[LAK on r²SCAN geometries] amorphous InGaZnO4 cooled from the melt at 270 K/ps, Ga atom (bonded to 4 O; 3.03 Å from the defect) at interstitial H (charge -1; as a hydroxyl; nearest metals Ga at 2.5 Å, Zn at 2.6 Å, Ga at 2.6 Å, In at 2.8 Å and Ga at 3.0 Å) (remark: such values missed their lab check; a learned potential made the glass; metals trap two of the electrons, and in HSE06 such forms are almost never as stable as charge +1; includes a lasting rearrangement of the glass): quadrupole interaction constant C_Q of the ⁷¹Ga nucleus = 20.7 MHz